Calculated properties

rev-vdW-DF2 gives the band of the antisymmetric N-C stretch of CH3 bonded to N (mixed with the rock of CH3 bonded to N; the higher in wavenumber of 2 such; one mode per cell) at the reacting site before the step O-Hf(C5H5)(NMe2)2* → O-HfH(C5H5)(NMe2)* + MeN=CH2 (earlier: HfCp(NMe2)3 binds at O-H and loses NMe2 as HNMe2) on α-cristobalite SiO2(101) slab bearing 4.9 single silanols (≡Si-OH) per square nanometer of surface (slab model with a cell area of 1.6 nm²) (remark: not checked against measurements) an out-of-plane IR intensity per cell of 10 km/mol.
DFT-PBEsol gives the band of the Si-Cl stretch of Cl bonded to Si (mixed with the motion of the slab's own bonds; the lower in wavenumber of 2 such; 7 modes per cell) on chlorine-terminated silicon (100)-(2×1) with one chlorine atom at each end of every dimer (slab model with a cell area of 1.2 nm²) (remark: not checked against measurements) an out-of-plane IR intensity per cell of 0.0 km/mol.
rev-vdW-DF2 predicts that the band of the symmetric C-H stretch of CH2 bonded to C and N (one mode per cell) at the reacting site after the step Hf(NEtMe)4 → Hf(NEtMe)3* + NEtMe* on clean β-Si3N4(0001) surface (slab model with a cell area of 1.5 nm²) (remark: not checked against measurements; the product may have lower forms) has an out-of-plane IR intensity per cell of 0.0 km/mol.